Compound, Space group, System, Theory, Remark, Result
(11-20)-oriented KScSe2 surface, R-3m, 5.9 Å thick film, r²SCAN+rVV10, -, conduction band minimum below the vacuum level 3.01 eV
Mg3Y2Cu, P63/mmc, "(10-10) surface, 5.1 Å film", r2SCAN, doubtful, density of states within about 0.2 eV of the Fermi energy 0.972 states/eV per atom
(100)-oriented Ga4AlSb5 surface, I-4m2, 6.5 Å thick film, HISS, -, ionization energy 5.24 eV
Ti2SiMoC4, P3m1, "neutral missing molybdenum atom (VMo) (site 1 of 2), supercell size: 48 atoms", HSE06, -, density of states within about 0.4 eV of the Fermi energy 0.237 states/eV per atom
La5Ni2Al, Fmmm, "iron substitutional on nickel (FeNi), 1/8 substitution", PBEsol, -, density of states within about 0.4 eV of the Fermi energy 1.113 states/eV per atom
(100)-oriented La3Co2Si2N3 surface, I4/mmm, 7.5 Å thick film, r2SCAN, -, density of states within about 0.2 eV of the Fermi energy 0.314 states/eV per atom
(0001)-oriented Cu3Si surface, P63/mmc, 10.2 Å thick film, HSE06, doubtful: it includes the strain energy of another functional's geometry, surface formation energy 1.13 J m⁻²
Pb6SeTe5, Pmmm, "Sb substituting for Te (site 3 of 3), 1 in 10", SCAN+rVV10, -, computed max. energy gap near EF 0.414 eV; computed E_gap (HOMO-LUMO) 0.000 eV
InAl2N2As, Cm, "sulfur substitutional on nitrogen (SN) (site 1 of 4), 1/12 substitution", r2SCAN, -, density of states within about 0.4 eV of the Fermi energy 0.077 states/eV per atom
Nb2CN, P-6m2, "neutral missing niobium atom (VNb) (next to 6 N), supercell size: 32 atoms", PBEsol, -, density of states within about 0.4 eV of the Fermi energy 0.404 states/eV per atom
MgZn3Hf4N8, C2, -, HSE06, -, density 7.980 g/cm³; average nearest-neighbor distance 2.054 angstrom; lattice constant a 6.703 angstrom; lattice parameter b 9.690 angstrom; c-axis lattice parameter 6.705 angstrom; lattice angle β of the conventional cell 90.03 °
SrPdP, I41md, -, PET-OMAD-S (machine-learned potential), -, "second-order elastic constant C44 37.66 GPa; Poisson's ratio (Hill) 0.299; longitudinal sound speed in the polycrystalline material 4.748 km/s; speed of sound (shear waves, polycrystal) 2.541 km/s; θD from elastic constants 305.6 K"
La6Ag5Al, -, "thin film exposing the (010) face, slab thickness ca. 8 Å, Miller indices {110} referred to the underlying cubic lattice", PBEsol, -, WF 3.08 eV
In5Al2N3As4, R3m, "zinc substitutional on indium (ZnIn) (site 5 of 5), 1/15 substitution", HSE06, -, density of states within about 0.4 eV of the Fermi energy 0.073 states/eV per atom
Nb2Sn3S7Se3, Cm, "atomically thin sheet, 1 ML", HISS, doubtful: this k-mesh is coarse for a metal, ionization energy 5.97 eV
Cu2HgSiSe2Te2, Fmm2, -, PET-OMat-S (machine-learned potential), -, formation enthalpy -0.19 eV per atom